First-principles data

r²SCAN predicts that BeSiSb2 [Pmma] has a G-modulus of 45 GPa and an E of 108 GPa.
r2SCAN+rVV10 gives NbTiSrTl5Se8 [P21] a G-modulus of 8 GPa and an E of 21 GPa.
r²SCAN predicts that CaLaAgSb2 [Cmc21] has a G-modulus of 23 GPa and an E of 58 GPa.
r²SCAN gives Bi6YS4 [R-3m] a G-modulus of 8 GPa and an E of 22 GPa.
DFT-LDA gives SnLa2H [P4/nmm] a G-modulus of 27 GPa and an E of 70 GPa.
r²SCAN predicts that Ni3Fe3Mn2 [R3m] has a G-modulus of 52 GPa and an E of 141 GPa.
r2SCAN+rVV10 predicts that cinnabar-type mercury telluride has a G-modulus of 14 GPa and an E of 36 GPa. As measured, HgTe (F-43m) has a shear modulus of 14.6 GPa (290 K, Hill average from single-crystal stiffnesses) and a Young's modulus of 39.4 GPa (290 K, Hill average from single-crystal stiffnesses).
r²SCAN predicts that Al2WO6 [P-31m] has a G-modulus of 185 GPa and an E of 452 GPa.
r²SCAN predicts that In6CdMg2Ge3P12 [I-42m] has a G-modulus of 35 GPa and an E of 91 GPa.
r²SCAN gives V2Hg3O6 [P-1] a G-modulus of 22 GPa and an E of 58 GPa.
r²SCAN gives Be7C2N2 [P-4m2] a G-modulus of 150 GPa and an E of 361 GPa.
r²SCAN predicts that InBiP2S6 [R3] has a G-modulus of 5 GPa and an E of 14 GPa.